PET-OMAD-S (machine-learned potential) predicts that ordered Rb<sub>0.5</sub>Li<sub>0.5</sub>GaS<sub>2</sub> (space group I-4) has an energy of formation of -0.94 eV/atom. HSE06 gives CaLaIr (space group P3m1) a density of states within about 0.2 eV of the Fermi level of 0.373 states/eV per atom, a mean Fermi velocity of 3.526 10⁵ m/s, a shear modulus (Hill average) of 10.98 GPa, a Young's modulus (Hill average) of 29.09 GPa, an elastic constant C11 of 62.07 GPa and an elastic constant C12 of 22.00 GPa.